Calculated properties

Ir(100) [Fm-3m] grown on MgGeP₂(001) [I-42d] was studied in r²SCAN+rVV10, where its closest atomic contact across the interface equals 2.31 Å and its interface dipole potential equals 0.892 eV.